Simulation summary

r2SCAN gives Dy2OsB6 [Pbam] a mean interband ε2 from 800 to 2500 nm of 12.
r2SCAN gives Fe2Sc3B2N3 [I4/mmm, No. 139] a mean interband ε2 from 800 to 2500 nm of 15.
r2SCAN predicts that Pd5GaAs [P4/mmm] has a mean interband ε2 from 800 to 2500 nm of 44.
r2SCAN predicts that Sr3Pt2P4 [C2/m, No. 12] has a mean interband ε2 from 800 to 2500 nm of 8.1.
r2SCAN predicts that Y3Co2Pt [P4/mmm, No. 123] has a mean interband ε2 from 800 to 2500 nm of 13.
r2SCAN gives CaRh4Ga2Si [R-3m, No. 166] a mean interband ε2 from 800 to 2500 nm of 29.
r2SCAN predicts that YZnGa2Al [I-4m2, No. 119] has a mean interband ε2 from 800 to 2500 nm of 38.
r2SCAN predicts that modderite (cobalt monoarsenide) has a mean interband ε2 from 800 to 2500 nm of 25.
r2SCAN predicts that ReTc [P-6m2] has a mean interband ε2 from 800 to 2500 nm of 52.
r2SCAN gives Sr3Mg3Ga8 [Immm, No. 71] a mean interband ε2 from 800 to 2500 nm of 29.
r2SCAN gives RhPd4Pt4 [I4/mmm, No. 139] a mean interband ε2 from 800 to 2500 nm of 56.
r2SCAN predicts that ZrRh5In4 [P4/mmm, No. 123] has a mean interband ε2 from 800 to 2500 nm of 28.
r2SCAN gives Ta2Rh2Au [P4/mbm, No. 127] a mean interband ε2 from 800 to 2500 nm of 37.
r2SCAN gives Sc4AgInGa2 [R-3m, No. 166] a mean interband ε2 from 800 to 2500 nm of 23.
r2SCAN predicts that ZrRhIn2 [I4/mmm, No. 139] has a mean interband ε2 from 800 to 2500 nm of 40.
r2SCAN+rVV10 predicts that CuSnTe2 [P2/m] has a mean interband ε2 from 800 to 2500 nm of 19.
r2SCAN predicts that NbIrP [P-62m, No. 189] has a mean interband ε2 from 800 to 2500 nm of 37.
r2SCAN+rVV10 gives La6GeAs5 [C2/m, No. 12] a mean interband ε2 from 800 to 2500 nm of 11.
r2SCAN predicts that Sc3CoAl3Si2 [P-62m, No. 189] has a mean interband ε2 from 800 to 2500 nm of 17.
r2SCAN gives TbRhGe2 [Immm] a mean interband ε2 from 800 to 2500 nm of 27.
r2SCAN gives Ag2AuAl [I4/mmm] a mean interband ε2 from 800 to 2500 nm of 33.
r2SCAN gives ZrCuSn [P63/mmc, No. 194] a mean interband ε2 from 800 to 2500 nm of 27.
r2SCAN predicts that ScNiGaN [P4/nmm, No. 129] has a mean interband ε2 from 800 to 2500 nm of 12.
r2SCAN+rVV10 gives ZrBi2 [C2/m] a mean interband ε2 from 800 to 2500 nm of 39.
r2SCAN gives Ca2Rh5AlB2 [P4/mbm, No. 127] a mean interband ε2 from 800 to 2500 nm of 30.
r2SCAN predicts that Sc2ZrPd4Si4 [Immm, No. 71] has a mean interband ε2 from 800 to 2500 nm of 25.
r2SCAN predicts that La2Ni3IrSb4 [P-4m2, No. 115] has a mean interband ε2 from 800 to 2500 nm of 31.
r2SCAN predicts that ZrTaSn [P4/nmm, No. 129] has a mean interband ε2 from 800 to 2500 nm of 33.
r2SCAN gives Sr2Pd3Cu [R-3m] a mean interband ε2 from 800 to 2500 nm of 25.
r2SCAN gives Ag6ZnSn [Amm2] a mean interband ε2 from 800 to 2500 nm of 40.
r2SCAN predicts that ZrTiIn2 [P4/mmm, No. 123] has a mean interband ε2 from 800 to 2500 nm of 31.
r2SCAN predicts that RhBi [Pnma, No. 62] has a mean interband ε2 from 800 to 2500 nm of 35.